DFT-PBEsol gives ordered Zr₀.₅Ti₄.₅Ge₃ (space group Amm2) ((010) plane strained biaxially by +0.8%) an electronic density of states near the Fermi level (within about 0.4 eV) of 0.737 states/eV per atom, a strain energy E_s of 1.180 meV atom⁻¹ and an average of the two in-plane principal stresses (tension taken as positive) of 2.078 GPa.
DFT-PBEsol predicts that Pb₃HfNb₂O₉ (space group Cmmm) (under 6 GPa) has an electronic density of states near the Fermi level (within about 0.4 eV) of 0.293 states/eV per atom.
DFT (LDA) predicts that Ta₂WMoSe₈ (space group P3m1) has an electronic density of states near the Fermi level (within about 0.4 eV) of 0.360 states/eV per atom.
WC predicts that WCo (space group Pm3̄m) has an electronic density of states near the Fermi level (within about 0.4 eV) of 1.440 states/eV per atom and a largest on-site spin moment of 1.081 μB.
DFT-PBEsol gives LaB4 (space group P4/mbm) an electronic density of states near the Fermi level (within about 0.4 eV) of 0.142 states/eV per atom.
DFT-PBEsol predicts that MnCo₂NiAl₄ (space group Cmmm) has an electronic density of states near the Fermi level (within about 0.4 eV) of 0.543 states/eV per atom, a spin polarisation near the Fermi level of -25.42 % and a largest on-site spin moment of 1.315 μB.
DFT-PBEsol predicts that Sr10Ge3Si3 (space group F222) (-1.5% biaxial strain in the (100) plane) (remark: doubtful) has an electronic density of states near the Fermi level (within about 0.4 eV) of 0.481 states/eV per atom.
r2SCAN+rVV10 predicts that RuCo₂NiSi₈ (space group Cm) (+2.25% [010]/[001] shear strain) has an electronic density of states near the Fermi level (within about 0.4 eV) of 0.329 states/eV per atom.
DFT-PBE predicts that MoReSn2S8 (space group P3m1) (-1% biaxial strain in the (0001) plane) has an electronic density of states near the Fermi level (within about 0.4 eV) of 0.242 states/eV per atom.
DFT-PBEsol predicts that La₃Ti₂AlO₉ (space group P4/mmm) has an electronic density of states near the Fermi level (within about 0.4 eV) of 0.319 states/eV per atom.
DFT-r2SCAN gives Heusler VMn₂Al (space group Fm3̄m) (remark: doubtful) an electronic density of states near the Fermi level (within about 0.4 eV) of 0.598 states/eV per atom and a largest on-site spin moment of 2.879 μB. Experimentally, it has an ordered moment of 1.5 μB (L21, for Mn, 298 K, neutron powder diffraction).
DFT-r2SCAN predicts that TaNbVN₃ (space group P3m1) has an electronic density of states near the Fermi level (within about 0.4 eV) of 0.271 states/eV per atom.
DFT (LDA) predicts that FeCoNi₂B₄ (space group Pmm2) (Pmm2 ordering, 40% unlike pairs) has an electronic density of states near the Fermi level (within about 0.4 eV) of 0.471 states/eV per atom, a spin polarisation near the Fermi level of -6.82 % and a largest on-site spin moment of 1.215 μB.
DFT-PBE gives Ag₉InAuBi (space group P3m1) (remark: doubtful) an electronic density of states near the Fermi level (within about 0.4 eV) of 0.270 states/eV per atom.
DFT-PBEsol predicts that Hf5SnN6 (space group C2/m) (-2.4% biaxial strain in the (010) plane) has an electronic density of states near the Fermi level (within about 0.4 eV) of 0.306 states/eV per atom, a strain energy E_s of 18.23 meV atom⁻¹ and an average of the two in-plane principal stresses (tension taken as positive) of -10.03 GPa.
DFT-PBEsol predicts that HfNb₂TiO₈ (space group Pmm2) (remark: doubtful) has an electronic density of states near the Fermi level (within about 0.4 eV) of 0.562 states/eV per atom and a spin polarisation near the Fermi level of 21.12 %.
DFT (LDA) predicts that Zr₁₀AlPb₆Sn (space group P3̄1m) (+2.25% [112̄0] uniaxial strain) has an electronic density of states near the Fermi level (within about 0.4 eV) of 0.643 states/eV per atom.
DFT-PBE predicts that CaZr₄O₈ (space group R3̄m) has an electronic density of states near the Fermi level (within about 0.4 eV) of 0.321 states/eV per atom.
LAK predicts that MnFeAs (space group P4/nmm) (+3% uniaxial strain along [110]) has an electronic density of states near the Fermi level (within about 0.4 eV) of 0.710 states/eV per atom and a largest on-site spin moment of 3.802 μB. When unstrained MnFeAs (P4/nmm) is measured, the ordered moment is 3.6 μB (for Mn, neutron diffraction).
rVV10 gives Ta₂Re₂SeTe₇ (space group P3m1) (under 4.5 GPa) an electronic density of states near the Fermi level (within about 0.4 eV) of 0.763 states/eV per atom.
WC predicts that TaSi₅C₃Ge₃ (space group Pm) has an electronic density of states near the Fermi level (within about 0.4 eV) of 0.306 states/eV per atom.
DFT (LDA) gives Sr3P2As4Cl4 (space group P3m1) (remark: doubtful) an electronic density of states near the Fermi level (within about 0.4 eV) of 0.430 states/eV per atom.
rSCAN gives SnGeSb₄Te₈ (space group P2/m) an electronic density of states near the Fermi level (within about 0.4 eV) of 0.389 states/eV per atom.
DFT-PBE gives Sn₂Si₅C₂Ge₅ (space group R3m) (-2% [0001] uniaxial strain) an electronic density of states near the Fermi level (within about 0.4 eV) of 0.114 states/eV per atom, a strain energy E_s of 4.514 meV atom⁻¹ and a tension-positive uniaxial stress of -3.485 GPa.
PBEsol+U gives Pb2FeNbO6 (space group Fm-3m) (no spin) (remark: doubtful) an electronic density of states near the Fermi level (within about 0.4 eV) of 0.402 states/eV per atom.
DFT-PBE predicts that In₂Ga₄N₃As₃ (space group P3m1) has an electronic density of states near the Fermi level (within about 0.4 eV) of 0.303 states/eV per atom.
PW91 gives B2 MnZn ((001) plane strained biaxially by +0.8%) an electronic density of states near the Fermi level (within about 0.4 eV) of 0.618 states/eV per atom and a largest on-site spin moment of 3.356 μB. Experiment gives unstrained Mn0.50Zn0.50 (alloy, β1, CsCl type, Pm-3m) an ordered moment of 3.4 μB (for Mn, canted, total Mn moment, neutron diffraction).
vdW-DF-C09 gives TaWMo2N4 (space group P3m1) (+0.5% uniaxial strain along [0001]) an electronic density of states near the Fermi level (within about 0.4 eV) of 0.412 states/eV per atom.
DFT-PBE predicts that Sc2TaNbRu4Si4 (space group Pm) has an electronic density of states near the Fermi level (within about 0.4 eV) of 0.571 states/eV per atom.
DFT (LDA) predicts that TaTi2C2Si (space group P-6m2) (-0.8% uniaxial strain along [11-20]) has an electronic density of states near the Fermi level (within about 0.4 eV) of 0.356 states/eV per atom, a strain energy E_s of 0.750 meV atom⁻¹ and a tension-positive uniaxial stress of -2.147 GPa.
DFT (LDA) gives LiCr₂O₄ (space group Fd3̄m) (with the lattice vectors of LiMo₂O₄) (remark: doubtful: the average over energy may be far from the value at the Fermi level itself, and can even change the other way) an electronic density of states near the Fermi level (within about 0.4 eV) of 0.525 states/eV per atom.
DFT-PBEsol gives Ti₃V₂Si₃ (space group P6₃/mcm) an electronic density of states near the Fermi level (within about 0.4 eV) of 0.681 states/eV per atom.